Within RPBE//r2SCAN+rVV10, the removal of one surface atom as Mo(g) on N/Mo(110) with 3.6 N atoms nm⁻² adsorbed on the originally clean surface (0.84 nm² slab cell) (remark: not checked against measurements; an upper bound) is found to have a minimum removal energy over the sites sampled, any ligands coming from the surface of 6.67 eV. The removal of one surface atom as CH4(g) on 4H-SiC(0001), with one H on each top Si atom, after adsorbing 2.0 H per nm² (0.98 nm² slab cell) was studied in rev-vdW-DF2//r2SCAN+rVV10 (remark: not checked against measurements; a rebuilt layer, which a real surface needn't reach; an upper bound; on the hexagonally stacked one of this polytype's two terraces), where its minimum removal energy over the sites sampled, any ligands coming from the surface equals 2.94 eV. The removal of one surface atom as SiCl3(g) on Si(111) bearing one H per top Si atom, following adsorption of 3.5 HCl per nm² (1.15 nm² slab cell) was studied in r2SCAN+rVV10 (remark: not checked against measurements; a rebuilt layer, which a real surface needn't reach; an upper bound), where its minimum removal energy over the sites sampled, any ligands coming from the surface equals 3.03 eV. Within rev-vdW-DF2//r2SCAN+rVV10, the removal of one surface atom as PtCl4(g) on Cl/Pt(111) with 7.5 Cl atoms nm⁻² adsorbed on the originally clean surface (0.80 nm² slab cell) (remark: not checked against measurements; an upper bound) is found to have a minimum removal energy over the sites sampled, any ligands coming from the surface of 5.12 eV.